Relaxed structures from a DFT study of interstitial Cu at the Ga core of the perfect 60° dislocation in GaAs (F-43m)

They can include metastable forms and reference structures, such as a clean host or a free molecule. Learned potentials proposed many of the starting structures, and made any amorphous part.

The defect in the dipole's cell (As288CuGa288, charge +1), relaxed in r2SCAN:
577
Lattice="18.9511 -19.7375 -0.8986 22.6495 19.7375 0.508 0 0 16.0337" pbc="T T T"
As 24.826 -0.43 -0.213
As 23.013 -3.706 0.017
Ga 18.335 -2.876 0.002
Ga 25.316 -2.868 0.02
Ga 23.179 -6.17 0.144
As 16.099 -3.749 0.088
As 20.646 -16.86 0.209
Ga 23.029 -16.025 0.207
As 23.191 -13.558 0.236
As 25.605 -10.276 0.233
Ga 20.931 -9.448 0.223
As 20.874 -6.988 0.165
As 27.949 -6.925 0.21
Ga 16.269 -6.188 0.224
As 30.313 -3.449 0.194
Ga 16.147 -16.022 0.259
As 16.285 -13.571 0.323
Ga 25.555 -12.768 0.253
Ga 18.59 -12.733 0.263
As 18.627 -10.279 0.266
Ga 27.949 -9.446 0.274
Ga 30.288 -6.008 0.276
Ga 14.075 -9.469 0.384
As 14.013 -7.05 0.39
Ga 11.641 -3.016 0.418
As 11.134 -0.642 0.386
As 11.789 -10.275 0.508
Ga 32.831 -2.794 0.488
Ga 9.472 -6.367 0.621
As 7.159 -7.048 0.724
As 9.467 -3.985 0.745
As 33.515 -0.364 0.653
As 40.402 -0.432 0.669
Ga 35.934 0.463 0.68
As 36.483 2.88 0.821
Ga 5.166 -2.857 0.877
Ga 32.153 3.994 0.98
Ga 34.454 7.062 0.95
As 5.709 -0.442 1.074
Ga 8.135 0.33 1.069
Ga 1.189 0.444 1.051
As 8.824 2.743 1.14
As 29.922 3.133 1.145
As 32.14 6.377 1.052
Ga 27.564 7.071 1.239
Ga 29.813 10.284 1.16
Ga 11.357 3.449 1.268
As 11.314 6.001 1.253
Ga 13.649 6.921 1.329
As 13.653 9.444 1.277
As 27.524 9.491 1.259
Ga 25.328 13.587 1.341
Ga 25.449 3.75 1.419
As 18.402 6.153 1.409
As 25.314 6.192 1.355
Ga 20.706 6.984 1.404
As 20.665 9.445 1.377
Ga 15.996 10.272 1.35
Ga 22.969 10.282 1.351
As 23.023 12.738 1.38
As 16.053 12.765 1.355
Ga 18.413 13.561 1.399
As 25.499 16.038 1.42
As 14.443 -0.543 1.546
As 16.25 2.835 1.465
As 23.216 2.863 1.514
Ga 18.55 3.688 1.495
As 18.601 16.03 1.464
Ga 20.981 16.867 1.469
Ga 16.671 0.387 1.67
As 21.371 -0.435 1.762
As 28.296 -0.348 1.796
Ga 23.629 0.427 1.751
As 19.52 -3.711 2.028
Ga 21.795 -2.876 1.992
As 26.598 -3.652 2.07
Ga 14.93 -2.927 2.074
Ga 28.938 -2.771 2.13
Ga 30.249 0.964 2.14
Ga 19.547 -16.016 2.223
Ga 22.046 -12.73 2.241
As 22.095 -10.265 2.23
Ga 24.424 -9.452 2.227
As 17.423 -7.005 2.229
As 24.387 -6.974 2.165
Ga 19.701 -6.165 2.161
Ga 26.712 -6.136 2.189
As 17.203 -16.875 2.259
As 19.714 -13.559 2.262
Ga 15.202 -12.708 2.341
As 29.114 -10.322 2.297
Ga 17.492 -9.448 2.276
As 31.465 -6.892 2.313
As 15.207 -10.279 2.374
Ga 12.87 -6.259 2.412
As 12.747 -3.848 2.401
Ga 10.642 -9.513 2.537
Ga 33.839 -6.128 2.457
As 33.98 -3.633 2.515
As 10.613 -7.117 2.598
Ga 36.42 -2.864 2.576
Ga 32.731 0.778 2.632
As 36.92 -0.423 2.703
Ga 39.338 0.434 2.688
Ga 6.071 -6.208 2.753
Ga 8.457 -3.095 2.792
Ga 35.519 3.833 2.839
As 6.154 -3.778 2.855
As 33.231 3.131 2.946
As 35.557 6.244 2.935
As 2.27 -0.417 3.042
As 9.046 -0.729 3.095
Ga 4.65 0.436 3.074
As 5.207 2.863 3.106
Ga 7.656 3.619 3.138
Ga 31.001 7.129 3.079
As 30.967 9.525 3.143
Ga 28.778 3.91 3.172
As 7.76 6.111 3.163
As 28.729 6.313 3.232
Ga 10.139 6.886 3.236
As 12.666 2.704 3.31
As 24.109 9.457 3.348
Ga 12.482 10.311 3.262
Ga 26.391 10.303 3.278
As 26.423 12.738 3.328
Ga 13.144 0.234 3.43
As 26.612 2.926 3.433
Ga 14.985 3.635 3.426
As 14.876 6.122 3.357
As 21.878 6.162 3.414
Ga 17.202 6.966 3.399
Ga 24.155 7.009 3.361
As 17.175 9.444 3.361
Ga 19.503 10.263 3.38
As 19.566 12.73 3.396
Ga 21.896 13.564 3.393
Ga 24.429 16.888 3.438
As 19.762 2.859 3.524
Ga 22.034 3.707 3.496
As 22.091 16.022 3.456
As 17.893 -0.445 3.722
Ga 20.15 0.412 3.716
As 24.847 -0.42 3.805
Ga 27.072 0.518 3.756
As 23.018 -3.701 4.027
Ga 18.333 -2.878 4.009
Ga 25.321 -2.86 4.032
As 16.097 -3.752 4.096
As 20.652 -16.858 4.217
Ga 23.033 -16.024 4.214
As 23.192 -13.557 4.245
As 25.604 -10.276 4.241
Ga 20.934 -9.446 4.232
As 20.877 -6.985 4.174
As 27.946 -6.927 4.22
Ga 16.267 -6.191 4.233
Ga 23.183 -6.166 4.154
As 30.291 -3.454 4.214
Ga 16.153 -16.011 4.281
As 16.285 -13.562 4.335
Ga 25.556 -12.767 4.262
Ga 18.593 -12.729 4.275
As 18.629 -10.276 4.276
Ga 27.949 -9.447 4.283
Ga 30.282 -6.014 4.288
Ga 14.071 -9.474 4.394
As 14.01 -7.054 4.399
Ga 11.641 -3.017 4.427
As 11.134 -0.643 4.395
As 11.785 -10.285 4.518
Ga 32.784 -2.775 4.502
Cu 31.161 0.961 4.468
Ga 9.472 -6.368 4.629
As 7.159 -7.049 4.733
As 40.432 -0.439 4.662
Ga 35.93 0.524 4.726
As 9.467 -3.986 4.754
As 33.374 -0.314 4.756
Ga 5.165 -2.858 4.884
As 36.471 2.921 4.851
Ga 32.155 3.975 4.995
Ga 34.455 7.049 4.966
As 5.705 -0.442 5.081
Ga 8.133 0.33 5.077
Ga 1.206 0.445 5.05
As 8.823 2.742 5.148
As 29.976 2.954 5.108
As 32.138 6.36 5.056
Ga 27.555 7.073 5.241
Ga 29.812 10.283 5.169
Ga 11.357 3.448 5.276
As 11.314 6 5.261
Ga 13.649 6.919 5.338
As 13.653 9.442 5.286
As 27.522 9.491 5.266
Ga 25.328 13.586 5.348
Ga 25.438 3.745 5.425
As 18.402 6.153 5.418
As 25.309 6.188 5.362
Ga 20.706 6.984 5.413
As 20.665 9.446 5.385
Ga 15.997 10.266 5.356
Ga 22.968 10.282 5.359
As 23.022 12.738 5.388
As 16.058 12.756 5.359
Ga 18.418 13.553 5.402
As 25.498 16.038 5.428
As 16.25 2.834 5.473
As 23.205 2.863 5.516
Ga 18.55 3.687 5.503
As 18.614 16.019 5.458
Ga 20.993 16.862 5.47
As 14.442 -0.544 5.556
Ga 16.671 0.386 5.679
Ga 23.601 0.424 5.744
As 21.351 -0.442 5.76
As 28.303 -0.324 5.852
As 19.515 -3.715 6.036
Ga 21.789 -2.882 5.999
As 26.601 -3.646 6.082
Ga 14.928 -2.929 6.082
Ga 19.552 -16.015 6.23
As 22.096 -10.264 6.239
Ga 24.426 -9.45 6.236
As 17.42 -7.008 6.237
As 24.389 -6.972 6.174
Ga 19.698 -6.169 6.169
Ga 26.715 -6.133 6.202
Ga 28.943 -2.762 6.169
As 17.213 -16.876 6.268
As 19.717 -13.558 6.271
Ga 22.048 -12.73 6.25
As 29.115 -10.321 6.306
Ga 17.489 -9.452 6.285
As 31.469 -6.891 6.32
Ga 15.195 -12.712 6.357
As 15.203 -10.283 6.384
Ga 12.867 -6.264 6.421
As 12.745 -3.852 6.41
Ga 10.635 -9.522 6.546
Ga 33.846 -6.128 6.454
As 34.002 -3.637 6.489
As 10.609 -7.124 6.606
Ga 36.443 -2.867 6.563
As 36.983 -0.434 6.676
Ga 39.373 0.431 6.669
Ga 6.07 -6.208 6.761
Ga 8.456 -3.095 6.801
Ga 30.192 0.857 6.793
As 6.153 -3.777 6.863
Ga 32.699 0.808 6.908
Ga 35.494 3.823 6.893
As 33.181 3.162 7.005
As 35.548 6.237 6.958
As 9.045 -0.728 7.103
As 2.268 -0.417 7.052
Ga 4.649 0.436 7.083
As 5.207 2.863 7.115
Ga 7.656 3.619 7.147
Ga 30.996 7.107 7.086
As 30.96 9.508 7.148
Ga 28.762 3.822 7.178
As 7.76 6.111 7.172
As 28.734 6.248 7.19
Ga 10.139 6.886 7.245
As 12.666 2.704 7.319
Ga 12.484 10.312 7.27
Ga 26.391 10.303 7.285
As 26.422 12.738 7.335
Ga 13.143 0.233 7.439
As 26.582 2.875 7.428
Ga 14.986 3.635 7.435
As 14.876 6.121 7.365
As 21.878 6.161 7.422
Ga 17.203 6.966 7.408
Ga 24.155 7.009 7.369
As 17.175 9.444 7.37
As 24.109 9.457 7.355
Ga 19.503 10.264 7.389
As 19.565 12.731 7.405
Ga 21.895 13.564 7.402
Ga 24.428 16.888 7.447
As 19.761 2.859 7.533
Ga 22.033 3.706 7.506
As 22.09 16.023 7.466
As 17.894 -0.445 7.732
Ga 20.152 0.412 7.727
As 24.755 -0.459 7.803
Ga 26.963 0.444 7.764
As 23.001 -3.72 8.035
Ga 18.332 -2.878 8.018
Ga 25.303 -2.885 8.043
As 16.097 -3.752 8.105
As 20.652 -16.859 8.227
Ga 23.033 -16.024 8.223
Ga 20.929 -9.453 8.241
As 20.869 -6.994 8.182
As 27.956 -6.919 8.229
Ga 16.267 -6.19 8.241
Ga 23.174 -6.179 8.163
As 30.34 -3.433 8.222
Ga 16.142 -16.024 8.288
As 16.284 -13.573 8.344
As 23.193 -13.557 8.254
Ga 25.557 -12.766 8.27
Ga 18.589 -12.735 8.283
As 18.625 -10.282 8.284
As 25.607 -10.274 8.25
Ga 27.952 -9.442 8.291
Ga 30.297 -5.998 8.296
Ga 14.071 -9.471 8.404
As 14.01 -7.052 8.408
Ga 11.64 -3.018 8.435
As 11.133 -0.644 8.403
As 11.785 -10.276 8.53
Ga 32.889 -2.763 8.502
Ga 9.47 -6.37 8.637
As 7.157 -7.054 8.739
As 40.422 -0.434 8.676
Ga 36.001 0.445 8.716
As 9.465 -3.988 8.762
As 33.636 -0.365 8.765
Ga 5.165 -2.857 8.893
As 36.483 2.874 8.861
Ga 34.448 7.061 8.984
As 5.705 -0.442 9.089
Ga 8.133 0.33 9.085
Ga 1.199 0.444 9.062
Ga 32.126 4.007 9.054
As 32.129 6.386 9.081
As 8.823 2.743 9.156
As 29.885 3.153 9.203
Ga 27.572 7.039 9.231
Ga 29.811 10.276 9.176
Ga 11.357 3.449 9.285
As 11.315 6.001 9.27
Ga 13.65 6.92 9.346
As 13.654 9.443 9.295
As 27.528 9.467 9.258
Ga 25.441 3.741 9.426
As 18.403 6.153 9.426
As 25.314 6.183 9.365
Ga 20.707 6.984 9.422
As 20.665 9.446 9.393
Ga 15.997 10.271 9.365
Ga 22.969 10.282 9.367
As 23.022 12.738 9.396
As 16.056 12.763 9.367
Ga 18.416 13.559 9.411
Ga 25.327 13.587 9.356
As 25.497 16.039 9.436
As 16.251 2.835 9.483
As 23.207 2.859 9.524
Ga 18.551 3.687 9.513
As 18.609 16.027 9.468
Ga 20.989 16.867 9.479
As 14.443 -0.543 9.565
Ga 16.671 0.387 9.689
As 21.346 -0.443 9.779
As 28.253 -0.361 9.794
Ga 23.596 0.42 9.773
Ga 30.314 0.845 9.794
As 19.513 -3.718 10.045
Ga 21.787 -2.883 10.009
As 26.594 -3.662 10.088
Ga 14.929 -2.927 10.091
Ga 28.932 -2.768 10.142
Ga 19.55 -16.018 10.24
As 22.094 -10.268 10.247
Ga 24.423 -9.455 10.245
As 17.418 -7.012 10.246
As 24.385 -6.979 10.182
Ga 19.696 -6.171 10.178
Ga 26.71 -6.141 10.209
As 17.213 -16.879 10.277
As 19.716 -13.561 10.28
Ga 22.046 -12.732 10.259
As 29.116 -10.32 10.314
Ga 17.484 -9.457 10.293
As 31.472 -6.889 10.33
Ga 15.185 -12.724 10.361
As 15.199 -10.292 10.391
Ga 12.869 -6.259 10.43
As 12.746 -3.848 10.418
Ga 33.848 -6.128 10.471
As 34.011 -3.641 10.526
Ga 10.638 -9.512 10.557
As 10.611 -7.116 10.615
Ga 36.449 -2.864 10.587
As 37.002 -0.438 10.721
Ga 39.375 0.426 10.703
Ga 32.559 0.707 10.712
Ga 6.069 -6.209 10.768
Ga 8.455 -3.095 10.809
As 6.152 -3.778 10.871
Ga 35.457 3.792 10.876
As 33.167 3.064 10.989
As 35.541 6.213 10.958
As 9.044 -0.728 11.112
As 2.267 -0.417 11.062
Ga 4.648 0.436 11.091
As 5.208 2.863 11.124
Ga 30.991 7.13 11.112
Ga 7.656 3.619 11.155
Ga 28.728 3.92 11.229
As 7.761 6.112 11.18
As 28.714 6.322 11.245
As 30.962 9.527 11.164
As 12.667 2.705 11.328
Ga 10.139 6.887 11.253
Ga 12.484 10.314 11.278
Ga 26.396 10.291 11.283
As 26.424 12.731 11.338
Ga 13.144 0.235 11.447
As 26.579 2.913 11.448
Ga 14.987 3.636 11.444
As 14.877 6.122 11.374
As 21.882 6.162 11.43
Ga 17.203 6.967 11.416
Ga 24.161 7.007 11.377
As 17.176 9.446 11.378
As 24.111 9.455 11.362
Ga 19.504 10.266 11.397
As 19.564 12.733 11.413
Ga 21.894 13.566 11.409
As 19.764 2.859 11.542
Ga 22.037 3.707 11.514
As 22.088 16.024 11.475
Ga 24.427 16.888 11.456
As 17.892 -0.445 11.743
Ga 20.149 0.412 11.742
As 24.827 -0.431 11.807
Ga 27.048 0.505 11.753
As 23.01 -3.708 12.043
Ga 18.332 -2.879 12.027
Ga 25.313 -2.87 12.047
As 16.096 -3.752 12.113
As 20.654 -16.86 12.235
Ga 23.034 -16.025 12.232
Ga 20.929 -9.451 12.249
As 20.872 -6.99 12.19
As 27.953 -6.923 12.236
Ga 16.266 -6.191 12.25
Ga 23.178 -6.172 12.169
As 30.325 -3.438 12.215
Ga 16.13 -16.028 12.289
As 16.28 -13.576 12.35
As 23.193 -13.558 12.262
Ga 25.557 -12.767 12.279
Ga 18.586 -12.736 12.29
As 18.625 -10.282 12.292
As 25.606 -10.276 12.259
Ga 27.951 -9.444 12.299
Ga 30.291 -5.996 12.301
Ga 14.07 -9.474 12.41
As 14.01 -7.054 12.416
Ga 11.641 -3.015 12.444
As 11.133 -0.641 12.412
As 11.786 -10.283 12.535
Ga 32.855 -2.737 12.513
Ga 9.471 -6.364 12.647
As 40.438 -0.439 12.696
As 33.471 -0.309 12.716
Ga 35.895 0.453 12.704
As 7.158 -7.044 12.75
As 9.467 -3.983 12.771
Ga 5.163 -2.858 12.901
As 36.464 2.871 12.855
Ga 32.141 3.97 13.022
Ga 34.447 7.051 12.982
As 5.702 -0.442 13.099
Ga 8.131 0.33 13.094
Ga 1.207 0.443 13.077
As 32.136 6.358 13.08
As 8.822 2.742 13.165
As 29.905 3.117 13.177
Ga 29.811 10.289 13.189
Ga 11.357 3.449 13.293
As 11.314 6.001 13.278
Ga 27.555 7.085 13.267
As 13.654 9.443 13.303
As 27.52 9.501 13.283
Ga 25.435 3.746 13.45
As 18.404 6.155 13.435
As 25.312 6.19 13.381
Ga 13.649 6.92 13.354
Ga 20.709 6.985 13.43
As 20.666 9.448 13.402
Ga 15.998 10.268 13.375
Ga 22.971 10.282 13.375
As 23.022 12.739 13.404
As 16.059 12.758 13.379
Ga 18.418 13.555 13.423
Ga 25.329 13.581 13.361
As 25.496 16.036 13.444
As 16.253 2.836 13.492
As 23.205 2.861 13.538
Ga 18.554 3.689 13.521
As 18.615 16.02 13.486
Ga 20.992 16.863 13.493
As 14.443 -0.542 13.574
Ga 16.672 0.388 13.7
As 21.365 -0.439 13.783
As 28.265 -0.36 13.812
Ga 23.621 0.423 13.768
Ga 21.791 -2.88 14.017
As 19.517 -3.714 14.053
As 26.597 -3.658 14.094
Ga 14.93 -2.926 14.1
Ga 28.937 -2.775 14.146
Ga 30.25 0.908 14.088
Ga 19.547 -16.018 14.244
As 24.385 -6.977 14.19
Ga 19.698 -6.168 14.186
Ga 26.71 -6.14 14.214
As 17.209 -16.88 14.276
As 19.715 -13.561 14.286
Ga 22.045 -12.732 14.266
As 22.094 -10.267 14.255
As 29.115 -10.321 14.322
Ga 17.487 -9.454 14.301
Ga 24.423 -9.454 14.252
As 17.421 -7.009 14.254
As 31.469 -6.89 14.335
Ga 15.189 -12.72 14.367
As 15.202 -10.288 14.399
Ga 12.87 -6.259 14.437
As 12.747 -3.848 14.426
Ga 33.845 -6.127 14.475
As 34 -3.638 14.522
Ga 10.64 -9.512 14.561
As 10.612 -7.117 14.622
Ga 36.438 -2.864 14.594
As 36.959 -0.43 14.696
Ga 39.351 0.428 14.696
Ga 6.07 -6.205 14.779
Ga 8.456 -3.094 14.818
Ga 32.554 0.743 14.765
As 6.153 -3.775 14.88
Ga 35.473 3.801 14.875
As 33.183 3.086 14.992
As 35.546 6.22 14.963
As 9.045 -0.727 15.12
As 2.266 -0.418 15.078
Ga 4.648 0.435 15.105
As 5.207 2.862 15.134
Ga 30.997 7.123 15.104
Ga 7.655 3.619 15.164
Ga 28.758 3.911 15.191
As 7.76 6.111 15.189
As 30.966 9.522 15.167
As 12.667 2.705 15.336
As 28.72 6.316 15.25
Ga 10.139 6.887 15.262
Ga 12.483 10.314 15.286
Ga 26.391 10.306 15.306
As 14.877 6.123 15.382
As 21.881 6.162 15.441
Ga 17.203 6.968 15.425
Ga 24.157 7.011 15.388
As 17.176 9.446 15.389
As 24.11 9.459 15.373
Ga 19.504 10.266 15.407
As 19.565 12.733 15.426
As 26.422 12.741 15.353
Ga 21.895 13.565 15.421
Ga 13.143 0.235 15.455
As 26.6 2.915 15.456
Ga 14.986 3.636 15.451
Ga 22.038 3.707 15.527
As 22.087 16.024 15.49
Ga 24.426 16.886 15.466
As 19.766 2.86 15.553
Ga 20.162 0.414 15.747
As 17.901 -0.442 15.751
Ga 27.044 0.5 15.769
